DFT results

a bilayer of α-In2Se3 (fourfold side up) on α-In2Se3 (fourfold side down) midway between AbBcA BaCcB and AbBcA CbAaC stacking (at -1% biaxial strain, sites lettered from the bottom, anions in capitals) was studied in r²SCAN+rVV10 (remark: not checked against measurements; a layer's own planes slip at some shifts, so it may keep its form only by symmetry), where its relative stacking energy (AbBcA BaCcB set to zero) equals 20.35 meV per unit cell and its vertical separation between the closest atomic planes of neighboring layers equals 3.232 Å.